First-principles data

* amorphous Al2O3 with 7.2 OH per nm², surface O atom (bonded to 2 Al; 4.8 Å below the adsorbate-free surface's top heavy atom) beside reacted Mo(NMe2)4 (turned into C8H25MoN4 (with H from the slab, on O)), coverage 0.90 per nm²: HSE06 ΔSCF on r²SCAN+rVV10 geometries (remark: its lab check passed, but had no case like this; one small patch, and a learned potential made the glass; the surface is metastable, as it has a lower form; other products may be lower) O 1s BE (vs. E_vac of the adsorbate-free surface, one-point calibration to experiment) 534.70 eV, E_B(O 1s) − E_B(substrate O 1s) -1.29 eV
* hydroxylated α-cristobalite SiO2(101) (single silanols, 4.9 OH/nm²), surface O atom (bonded to Si, and to Si of the adsorbate; 0.4 Å below the adsorbate-free surface's top heavy atom) beside the adsorbed product of the step O-H* + SiMe3Cl → O-SiMe2Cl* + CH4, coverage 0.61 per nm²: HSE06 ΔSCF on r²SCAN+rVV10 geometries (remark: its lab check passed, but had no case like this; the product may have lower forms) O 1s BE (vs. E_vac of the adsorbate-free surface, one-point calibration to experiment) 537.92 eV, E_B(O 1s) − E_B(substrate O 1s) -0.03 eV
* hydroxylated monoclinic HfO2(-111), with 2.3 terminal OH and 2.3 bridging OH per nm², surface O atom (bonded to 2 Hf, and to Hf of the adsorbate; 0.7 Å below the adsorbate-free surface's top heavy atom) beside the adsorbed product of the step O-H* + O-HfBr3* → (O)2HfBr2* + HBr (earlier: HfBr4 binds at O-H and loses Br as HBr), coverage 0.76 per nm²: r²SCAN ΔSCF on r²SCAN+rVV10 geometries (remark: its lab check passed, but had no case like this; the product may have lower forms) O 1s BE (vs. E_vac of the adsorbate-free surface, one-point calibration to experiment) 535.26 eV, E_B(O 1s) − E_B(substrate O 1s) 0.05 eV, initial-state component of the O 1s binding energy shift with respect to the substrate line -0.06 eV, final-state (screening) contribution to the O 1s binding energy shift from the substrate line 0.11 eV